Simulation summary

1. ZrS2 (space group P21/c): PET-OMAD-S (machine-learned potential) ΔH_f -1.6 eV/atom; vs expt.: ZrS2 (P-3m1): formation enthalpy -1.956 eV/atom (298 K)
2. rhombohedral Mo6W (space group R-3, no. 148), -2% biaxial strain in the (0001) plane: EAM (force field) volume per atom 15 Å³ per atom